Sn3Zr3P5N3 (space group #174)
functional: r²SCAN
calculated direct band gap: 0.751 eV

GaAl2As3 (space group #156), -0.8% [1-100] uniaxial strain
functional: GW (G0W0@PBE)
calculated direct band gap: 1.959 eV

GeP, sheet, +2.4% biaxial strain in its plane
functional: PW91
calculated direct band gap: 1.733 eV

La4O4SSe (space group #10), (001)-plane biaxial strain: +3.6%
functional: LDA
calculated direct band gap: 2.291 eV